Computed values

Within r2SCAN+rVV10, the band of the O-H stretch of hydrogen-bonded OH bonded to Si (one mode per cell) at the reacting site after the step B-O-H* + Hf(NMe2)4 → B-O-Hf(NMe2)3* + HNMe2 (earlier: BCl3 binds at O-H and loses Cl as HCl, then H2O replaces the grafted group's Cl with OH, releasing HCl (twice)) on α-cristobalite SiO2(101) with 4.9 single silanols per nm² (1.6 nm² cell) (remark: not checked against measurements; the product may have lower forms) is found to have a per-cell infrared absorption intensity for light polarized normal to the surface of 150 km/mol.